Simulation summary

Q: What does harmonic transition-state theory on rev-vdW-DF2 give for loss of one H atom from adsorbed C2H5 to the surface, forming CH3CH* and H*, on Si-terminated NiSi2(111) (remark: this method missed its lab check on barriers)?
A: The log10(k_f/s⁻¹) at 200 °C is -5.0, the log10(k_f/s⁻¹) at 300 °C is -1.9, the log10(k_f/s⁻¹) at 400 °C is 0.3 and the log10(k_rev/s⁻¹) at 300 °C, per site at unit coverages is 6.7.

Task: estimate the PBEsol on rescaled r2SCAN geometries result for a freestanding [001]-oriented nanowire, 0.96 nm in diameter, of copper dialuminide (CuAl2) [I4/mcm, No. 140] (24 atoms per repeat, as Al16Cu8) (remark: this method missed its lab check on elements' work functions; partly reconstructed from the ideal cut).
Answer: electron work function 4.35 eV

Q: What does LAK on r2SCAN geometries give for an O atom (neighbours Ga at 1.84 Å (which has 4 O), Zn at 2.04 Å (5 O), In at 2.15 Å (6 O), In at 2.39 Å (5 O); 2.96 Å from the defect) at an O vacancy (charge +1; the missing O was bonded to 3 In; nearest metals In at 2.0 Å, In at 2.0 Å, In at 2.2 Å, Ga at 3.5 Å and Zn at 3.7 Å) in non-crystalline In–Ga–Zn oxide with [In]:[Ga]:[Zn] = 3:1:2 (remark: not checked against measurements; a learned potential made the glass; this form is never the stable one in HSE06)?
A: The ¹⁷O a_iso is -41.2 MHz, the ¹⁷O HFC tensor principal value of least magnitude is -33.2 MHz, the ¹⁷O HFC tensor principal value of intermediate magnitude is -33.3 MHz and the ¹⁷O HFC tensor principal value of greatest magnitude is -57.2 MHz.

Task: estimate the r2SCAN result for wurtzite ZnO with Ca on 16.7% of the cation sites (stress-free, one quasi-random Zn40Ca8O48 cell) (remark: not checked against measurements).
Answer: longitudinal acoustic velocity along c (open circuit) 6.03 km/s

Task: estimate the PBEsol result for wurtzite GaN doped with 25% Lu on the cation sites (stress-free, one quasi-random Ga36Lu12N48 cell, uniform polarization reversal through the layered hexagonal structure) (remark: the same calculation in r2SCAN+rVV10 missed its lab check; real films switch at far lower fields).
Answer: forward intrinsic coercive field (maximum-slope estimate from the switching path) 25.7 MV/cm and backward intrinsic coercive field (maximum-slope estimate from the switching path) 24.8 MV/cm

Task: estimate the PBE0-D3(BJ) result for gaseous Cd(OiPr)2.
Answer: central-atom-to-ligand Cd-O distance 1.969 Å, IAO charge on the central Cd 1.35 e and Bader charge of the central Cd atom 1.16 e

Q: What does HSE06 band edges on the r2SCAN+rVV10 line-up give for a short-circuited metal-ferroelectric-metal capacitor of P4mm BaTiO3(001) with RuO2-terminated SrRuO3(001) as the metal (17 cation planes thick, ending in BaO, cubic perovskite SrRuO3 strained to fit the film, abrupt single-domain model, with Pb in place of all the outermost cations at its top interface, polarized away from the top interface) (remark: this method missed its lab check; a band edge is near the Fermi level in r2SCAN+rVV10, so carriers may spill into the film)?
A: The electron Schottky barrier height with polarization pointing away from the interface is 1.32 eV, the electron Schottky barrier height with polarization pointing toward the interface is 0.64 eV, the hole SBH at the interface on the tail side of the polarization vector is 2.00 eV and the φ_Bp at the interface where P points from the film into the electrode is 2.67 eV.

Q: What does HSE06 ΔSCF on r2SCAN geometries give for a substitutional arsenic impurity at the aluminum site in alpha-aluminum(III) oxide (charge -2, atom: Al with 6 O at 1.85 to 2.23 Å, 2.7 Å from the defect) (remark: such values missed their lab check, which had only other elements)?
A: The Al 2p core-electron binding energy shift (ΔCEBE) relative to the pristine lattice is -0.63 eV.

Q: What does r2SCAN give for the tetragonal (P42/nmc) phase of HfO2 with cation-site V on 12.5% of cation sites and anion-site N on 6.25% of anion sites (stress-free, one quasi-random Hf28V4O60N4 cell) (remark: not checked against measurements; the tetragonal cell is distorted, and is tetragonal only on average)?
A: The shortest edge length of the pseudo-cubic unit cell is 5.035 Å, the pseudocubic lattice parameter b_pc, with a_pc ≤ b_pc ≤ c_pc is 5.038 Å and the largest pseudocubic lattice parameter is 5.264 Å.

Q: What does HSE06 give for a substitutional aluminum impurity at the lithium site in trigonal lithium metaniobate (with the pure elements as reservoirs) (remark: not checked against measurements)?
A: The defect formation enthalpy with the Fermi energy at midgap is -3.31 eV, the most stable charge state with the Fermi level at midgap is 2 e, the formation energy at the VBM for charge state +2 is -8.54 eV and the formation energy at the VBM for charge state +1 is -3.95 eV.

Q: What does ωB97M(2)//PBE0-D3(BJ) give for the gas-phase reaction IrF5 + NH3 → IrF4(NH2) + HF (remark: not checked against measurements; a ground state's spin is unsure)?
A: The enthalpy of reaction at 298 K is -147.5 kJ mol⁻¹.

Task: estimate the HSE06 on r2SCAN geometries result for the coherent twin boundary on (111) in SiC [F-43m] (a rotation twin, with 2×10²⁰ free holes per cm³) (remark: not checked against measurements; the cell has little or no gap).
Answer: fault energy per unit area -7.3 mJ/m²